DFT results

formula	symmetry	method	remark	E_mix (ref. LiH and NaH, both Fm-3m) [meV per atom]
ordered Na0.75Li0.25H	Pm-3m	PET-OMAD-S (machine-learned potential)	doubtful: the cell and its end members may not have kept one structure	42.51